First-principles data

LaZnGa₃ intermetallic in I4mm; r²SCAN; intraband plasma frequency: 4.10 eV; r.m.s. Fermi speed: 7.41 ×10⁵ m/s; bulk resistivity × electron mean free path: 23.9 ×10⁻¹⁶ Ω m²; minimum unscreened plasma frequency: 2.85 eV; maximum plasma frequency: 4.60 eV; electrical resistivity times electron mean free path (ρ·λ) for transport along the best axis: 20.1 ×10⁻¹⁶ Ω m²
Hf3Zr3In2 in Pmmm; r²SCAN; 5d-projected electron count per Hf site in the occupied bands: 3.0; mean energy of the filled hafnium 5d states measured from the Fermi level: -1.52 eV; 4d-projected electron count per Zr site in the occupied bands: 3.1; mean energy of the filled zirconium 4d states measured from the Fermi level: -1.47 eV; 5s-projected electron count per In site in the occupied bands: 1.1; mean energy of the filled indium 5s states measured from the Fermi level: -6.41 eV
calcium lanthanum nickel germanide CaLaNi₂Ge₄ in Amm2; r²SCAN; unscreened Drude plasma energy: 4.43 eV; smallest principal Drude plasma energy ħω_p: 3.21 eV; lowest plasmon excitation energy: 15.15 eV; α_s (opaque sample): 46 %; VLT (10 nm film): 33 %; width of the hyperbolic frequency range: 0.00 eV
KCuI₂Br₆ in P-1; r2SCAN+rVV10 shifted to the HSE06 gap; calculated absorption onset relative to the band gap: 0.18 eV; direct absorption onset at α = 10 μm⁻¹: 0.87 eV; photovoltaic efficiency limit of a 0.5 μm film from direct optical transitions: 14.1 %
barium manganese tin oxide Ba₃MnSn₂O₉ in P-3m1; r2SCAN+U; net spin moment: 0.00 μB/atom
BaAu4Sn6 in P-6m2; r²SCAN; DOS at the Fermi level (SOC included): 0.37 per eV per atom
SmIrIn₂ intermetallic in Cmcm; r²SCAN; absorption cross section per unit volume of a small sphere in water from 400 to 700 nm: 14 μm²/μm³; absorption cross section per unit volume of a small sphere in water from 700 to 1350 nm: 6.3 μm²/μm³
C₁₂H₂₀Cl₂N₂OPt in P-1; r2SCAN+rVV10; cohesion energy calculated with SO coupling: 4.43 eV/atom